Task: estimate the MACE-MPA-0 (machine-learned potential) result for ordered Ta0.5Nb0.5C (No. 227).
Answer: enthalpy of formation -0.59 eV per atom

Q: What does SevenNet-l3i5 (machine-learned potential) give for Pt2SrAs2 (No. 129)?
A: The enthalpy of formation is -0.78 eV per atom.

Q: What does r²SCAN give for ordered WS1.5Se0.5 (No. 164) (P-3m1 site ordering, fraction of unlike pairs = 20%) (remark: doubtful: it includes the strain energy of another functional's geometry)?
A: The enthalpy of formation is -0.82 eV per atom.

Task: estimate the LDA result for ordered Hf0.5Zr0.5S2 (No. 88) (remark: doubtful: it includes the strain energy of another functional's geometry).
Answer: enthalpy of formation -1.50 eV per atom

Q: What does SevenNet-l3i5+D3(BJ) (machine-learned potential) give for RbH8AlN4 (No. 85)?
A: The enthalpy of formation is -0.57 eV per atom.

Q: What does PBE+D3(BJ) give for Sr2K5As3 (No. 139) (remark: doubtful: it includes the strain energy of another functional's geometry)?
A: The enthalpy of formation is -0.60 eV per atom.

Q: What does PBEsol give for Ba2RuNbO6 (Pmmm)?
A: The enthalpy of formation is -2.54 eV per atom.

Task: estimate the PBE result for PdCdO2 (No. 123).
Answer: enthalpy of formation -0.48 eV per atom

Q: What does PBE give for ordered InTe0.5S0.5 (No. 43)?
A: The enthalpy of formation is -0.37 eV per atom.

Q: What does PBE give for GeBiSbTe4 (No. 119)?
A: The enthalpy of formation is -0.04 eV per atom.

Task: estimate the PET-OMat-S (machine-learned potential) result for GaInPAs (No. 25).
Answer: enthalpy of formation -0.28 eV per atom

Task: estimate the AM05 result for a two-dimensional crystal of SnNbS4.
Answer: enthalpy of formation -0.61 eV per atom

Task: estimate the PBE result for LaTaP2F2 (R-3m).
Answer: enthalpy of formation -1.41 eV per atom

Task: estimate the r²SCAN result for K2SeOF4 (No. 63).
Answer: enthalpy of formation -2.30 eV per atom

Q: What does LDA give for MnBeSeS (No. 25) (remark: not the ground state)?
A: The enthalpy of formation is -0.46 eV per atom.

Q: What does LDA give for Al2NP (No. 187)?
A: The enthalpy of formation is -0.14 eV per atom.

Task: estimate the SCAN result for MoHfCN (No. 160) (remark: doubtful: it includes the strain energy of another functional's geometry).
Answer: enthalpy of formation -0.86 eV per atom

Q: What does PET-OMAD-S (machine-learned potential) give for Sb2SeTe2 (No. 12) (remark: doubtful: it includes the strain energy of another functional's geometry)?
A: The enthalpy of formation is -0.10 eV per atom.

Task: estimate the WC result for InSc2YN4 (No. 10) (remark: doubtful: it includes the strain energy of another functional's geometry).
Answer: enthalpy of formation -1.44 eV per atom

Task: estimate the r²SCAN result for Y2MgO4 (No. 139).
Answer: enthalpy of formation -3.46 eV per atom

Task: estimate the PET-OMat-S (machine-learned potential) result for Sn6Cu5Au (No. 164).
Answer: enthalpy of formation -0.06 eV per atom

Q: What does PBE give for BaClI (No. 216)?
A: The enthalpy of formation is -2.22 eV per atom.

Task: estimate the PET-OMat-S (machine-learned potential) result for SnGe3SSe2Te (No. 25).
Answer: enthalpy of formation -0.22 eV per atom

Task: estimate the MACE-MPA-0 (machine-learned potential) result for Co2Ir2Ru (No. 139).
Answer: enthalpy of formation 0.03 eV per atom

Task: estimate the SevenNet-l3i5 (machine-learned potential) result for ordered Ta0.75Nb0.25Al (No. 139).
Answer: enthalpy of formation -0.30 eV per atom

Q: What does r2SCAN+rVV10 give for ReVS2Se2 (P-6m2) (remark: doubtful: it includes the strain energy of another functional's geometry)?
A: The enthalpy of formation is -0.62 eV per atom.

Q: What does MACE-MPA-0 (machine-learned potential) give for ordered Zr0.5Ti0.5S2 (No. 166)?
A: The enthalpy of formation is -1.15 eV per atom.

Q: What does PET-MAD-S 1.6 (machine-learned potential) give for Ge2Sn9C (P3m1)?
A: The enthalpy of formation is 0.43 eV per atom.

Q: What does PBEsol give for Ge4S5Se2Te (No. 8)?
A: The enthalpy of formation is -0.18 eV per atom.

Experimentally, ZrTiO4 (Pbcn) has a formation enthalpy of -2024.1 kJ/mol (298 K).
Q: What does MACE-MPA-0+D3(BJ) (machine-learned potential) give for ordered Zr0.5Ti0.5O2 (No. 11)?
A: The enthalpy of formation is -3.34 eV per atom.

Q: What does PET-MAD-S 1.6 (machine-learned potential) give for InGaAlP3 (P3m1)?
A: The enthalpy of formation is -0.51 eV per atom.

Task: estimate the PBE+rVV10L result for Ni2Pt2GeSi3 (No. 6) (remark: doubtful: it includes the strain energy of another functional's geometry).
Answer: enthalpy of formation -0.53 eV per atom